* H2 interstitial in amorphous InGaZnO4, averaged over void-adjacent sites: DD-PBE0 + transition-state theory with r²SCAN prefactors (remark: a learned potential made the glass; not checked against measurements) log10 of the lowest-barrier hop's rate per second, charge 0, H2 moving to another site, at 100 °C 1.6, log10 of the lowest-barrier hop's rate per second, charge 0, H2 moving to another site, at 250 °C 4.7, log10 of the lowest-barrier hop's rate per second, charge 0, H2 moving to another site, at 400 °C 6.5